Calculated properties

According to DFT (PBEsol), the band of the skeletal bend at Si bonded to three F and Mo (mixed with the Mo-F stretch of F bonded to Mo and Si; the higher in wavenumber of 2 such; one mode per cell) at the reacting site before the step F* + SiF3* → SiF4 (earlier: SiF4 dissociates at its bond to F) on bare Mo(110) surface (simulation cell of 1.1 nm²) (remark: not checked against measurements) has an IR intensity per cell from the dynamic dipole normal to the surface of 30 km/mol.
At the HSE06 on r2SCAN geometries level, an Mn atom dissolved interstitially in amorphous Si2N2O (charge q = +1, EF − E_VBM = Eg/2, mean of the per-cell minimum-energy sites) (remark: not checked against measurements; a learned potential made the glass; the guest binds to a flaw of the glass in some cells) shows a solution energy referenced to the isolated Mn atom of -1.52 eV.
According to HSE06 on r2SCAN geometries, an In atom (bonded to 5 O; 3.45 Å from the defect) at an O vacancy holding one H (charge +1; as H on metal; the missing O was bonded to 1 In and 2 Ga; nearest metals Ga at 1.9 Å, Ga at 1.9 Å, In at 2.4 Å, In at 3.4 Å and Ga at 3.5 Å) in amorphous In-Ga-O with In:Ga = 1:1 (remark: such values missed their lab check, which had only other elements; a learned potential made the glass) has a ¹¹⁵In NMR quadrupolar coupling parameter C_Q of 162 MHz.
According to HSE06 on r2SCAN geometries, an O atom (bonded to 1 In and 2 Ga at 1.89 to 2.14 Å) in amorphous In-Ga-O with In:Ga = 2:1 (pristine structure from quench run 5) (remark: such values missed their lab check; a learned potential made the glass) has a NQCC C_Q for ¹⁷O of 4.87 MHz.